## Al(CH3)3/NiAl(110) adsorption system (Al/Ni-terminated, 3.2 CH2CHCH2/nm² preadsorbed), periodic surface cell of 0.94 square nanometres
rev-vdW-DF2 results
minimum adsorbate–surface Al–Ni distance: 2.89 angstrom
d_max(Al-C) within the adsorbate: 2.02 angstrom